Calculated properties

an isolated pair of neutral Be and Tl atoms, lowest electronic state found, head-on collision, by centre-of-mass energy by scalar-relativistic ωB97M-V (remark: not checked against measurements; lacks spin-orbit coupling, which matters here) → r_min at 1 eV 1.945 angstrom, r_min at 3 eV 1.727 angstrom, r_min at 10 eV 1.413 angstrom, r_min at 30 eV 1.125 angstrom, r_min at 100 eV 0.843 angstrom, r_min at 300 eV 0.615 angstrom
production of O2CH⁻ plus Al(O2CH) by dissociative attachment of a free electron to vapor-phase Al(O2CH)2 by CCSD(T)//ωB97X-D3(BJ) (remark: not checked against measurements) → reaction threshold energy from thermochemistry at 0 K 0.41 eV
sinoite (Si2N2O), H–Al defect pair (H_i–Al_Si), charge +1, spin 1/2, about C1 symmetry, nucleus: Al with 1 O at 1.68 Å and 3 N at 1.78 to 1.93 Å, part of the defect, 1.88 Å from the atom with the most spin by HSE06 (remark: the sign means little, as η is near 1) → quadrupole coupling constant C_Q(²⁷Al) -12.6 MHz, η_Q 0.94
amorphous In-Ga-Zn oxide (In:Ga:Zn = 3:1:2), O atom (bonded to 2 In and 1 Zn; 3.11 Å from the defect) at interstitial H (charge +1; as a hydroxyl; nearest metals Zn at 2.4 Å, In at 2.5 Å, In at 2.7 Å, Ga at 3.0 Å and In at 3.0 Å) by HSE06 on r²SCAN geometries (remark: such values missed their lab check; a learned potential made the glass) → ¹⁷O quadrupole coupling C_Q (eQV_zz/h) 4.93 MHz
gas-phase reaction Ir(EtCp)(chd) → Ir(CH3)(chd) + cyclo[C(CH2)CHCHCHCH], chd: 1,3-cyclohexadiene by ωB97M(2)//PBE0-D3(BJ) (remark: the same calculation in ωB97M-V missed its lab check on main-group barriers; the saddle lies below the separated products) → transition-state enthalpy relative to reactants at 298 K, one step 321.7 kJ mol⁻¹
amorphous 1:3:2 indium-gallium-zinc oxide, O atom (bonded to 1 In and 2 Ga; 1.89 Å from the defect) at interstitial H (charge -1; as a hydroxyl; nearest metals Zn at 2.6 Å, Ga at 2.6 Å, Ga at 2.7 Å, In at 3.3 Å and In at 3.3 Å) by HSE06 on r²SCAN geometries (remark: such values missed their lab check; a learned potential made the glass; metals trap two of the electrons, and in HSE06 such forms are almost never as stable as charge +1) → ¹⁷O quadrupole coupling C_Q (eQV_zz/h) 3.49 MHz
4H-SiC, Li at an interstitial site (Li_i), polytype 4H, defect charge +1, excl. free-carrier scattering, directional avg. by PBEsol (partly with r²SCAN force constants) + T-matrix and Boltzmann transport (remark: the same calculation in r2SCAN missed its lab check on dopants that give free carriers; the defect's scattering is probably a little low) → κ_L at 300 K with 1 × 10¹⁷ defects/cm³ 425 W/m-K, 300 K lattice thermal conductivity at a defect density of 1E18 cm-3 424 W/m-K, κ_lat(300 K) at a defect concentration of 1×10¹⁹ cm⁻³ 413 W/m-K, κ_L at 300 K with 1 × 10²⁰ defects/cm³ 345 W/m-K, κ_L at 300 K with 1 × 10²¹ defects/cm³ 198 W/m-K
gaseous Ta(NtBu)Br3, name: tribromo(tert-butylimido)tantalum by ωB97X-D3(BJ) → tantalum–nitrogen distance 1.732 angstrom, Ta(center)–Br(ligand) distance 2.437 angstrom, θ_Br-Ta-Br 112 degrees, smallest Br–Ta–N bond angle 106 degrees, maximum Br-Ta-N angle 107 degrees
reaction RuOF4(g) + 2 HCHO(g) → Ru(s) + CO2(g) + CO(g) + 4 HF(g) by optB88-vdW//rev-vdW-DF2 (remark: this method missed its lab check, putting depositions too far uphill) → electronic energy change of the reaction, ΔE -4.39 eV, reaction free energy at 200 °C with each gas at 1 bar -6.26 eV, reaction free energy at 300 °C with each gas at 1 bar -6.64 eV, reaction free energy at 400 °C with each gas at 1 bar -7.03 eV
Ti substituting for Ru at the metastable form of the coincidence interface of RuAl(110) with O-terminated α-quartz SiO2(0001), solute coverage 1 atom per 1.26 nm², 10:6 coincidence cell, 0° rotation, SiO2 strained 1.1% and -1% by RPBE (remark: the same calculation in r2SCAN missed its lab check; an idealized interface, with no sites tried inside the SiO2; the partner has distorted; the clean interface may be only metastable; the host has moments that may be an artifact; the interface was relaxed in a higher electronic state; the conductor would break within itself first; the fracture surfaces are metastable; the bare oxygen-rich face may have a lower form) → ΔW_sep per solute atom (Rice-Wang), solute on the RuAl fracture surface, negative for embrittlement 1.20 eV
formation of [Ru(C4H5NO4)(H2O)3]⁺ from [Ru(H2O)6]³⁺ and C4H5NO4²⁻ in aqueous solution with release of 3 H2O, ligand, in any protonation state: iminodiacetate by ωB97M-V/SMD//B3LYP-D4 with 12 explicit outer waters (remark: this method missed its lab check; the method's mean absolute error on like measurements is 1.8 log units; a structure keeps a stray imaginary mode) → log₁₀ K_bind (25 °C) 23.8, ΔG°_rxn(25 °C) -135.8 kJ mol⁻¹
amorphous Si3N4 surface with 4.3 NH2 nm⁻² and 4.3 NH nm⁻², reaction N-H* + LaCp3 → N-La(C5H5)2* + CpH (LaCp3 = tris(cyclopentadienyl)lanthanum), 1.16 nm² surface unit cell by r²SCAN+rVV10 (remark: not checked against measurements; its edge-sharing tetrahedra may be unusually reactive; one patch of a glass that a learned potential made; the slab has a lower form) → energy of the adsorbed products relative to the separated reactants -0.79 eV, E(separated products) − E(separated reactants) -0.22 eV, desorption energy of the gaseous by-product 0.58 eV
amorphous InGaZnO4 of low density (5.53 g/cm³), Zn atom (bonded to 4 O at 1.90 to 2.06 Å), defect-free, quenched sample 2 by r2SCAN (remark: such values missed their lab check; a learned potential made the glass) → nuclear quadrupole coupling constant C_Q of ⁶⁷Zn -25.5 MHz, asymmetry parameter η of the electric field gradient tensor 0.89
surface reaction CH3NHCHCH_ads → CH3NCHCH_ads + H_ads on CoSi(100), Co/Si termination by rev-vdW-DF2 → N–H distance in the transition state, breaking bond 1.47 angstrom, imaginary frequency of the transition state (magnitude, rigid slab) 1088 1/cm, net Bader charge on the adsorbate in the activated complex -0.88 e, ΔE_ZPE‡ for the forward reaction -0.17 eV
erbium-doped wurtzite GaN (41.7% of cation sites), no applied stress, one SQS realization with cell contents Ga28Er20N48, uniformly poled (one domain) by r2SCAN (remark: the same calculation in r2SCAN+rVV10 missed its lab check) → piezoelectric modulus d33 19.7 pm/V, piezoelectric modulus d31 -8.3 pm/V, piezoelectric modulus d15 -4.8 pm/V, effective d33,f of a film clamped by its substrate, along c 9.55 pm/V
clean Pt(111), one impact of a neutral 14.3 eV Xe atom, snapshot at maximum force on the projectile, 45° off normal, 0 K slab, initial line of flight 1.53 and 1.54 Å from two outermost-layer Pt atoms by r2SCAN (remark: not checked against measurements; one trajectory, not a mean) → PE vs. resting slab + distant projectile 4.57 eV